Compound, Symmetry, Theory, Remark, Result
CaAl2As2, "R-3m, No. 166", GGA-PBEsol, -, shear modulus (Hill average) 39.72 GPa; Young's modulus (Hill average) 98.15 GPa; elastic constant C11 125.5 GPa; elastic constant C12 29.99 GPa; elastic constant C13 34.61 GPa; elastic constant C33 108.3 GPa
F (fluorine), "P2_1/c, No. 14", r2SCAN+D3(BJ), doubtful: it relaxed to a cell whose proportions differ from the given one's by over 8%, shear modulus (Hill average) 5.17 GPa; Young's modulus (Hill average) 13.54 GPa; Poisson's ratio (Hill average) 0.310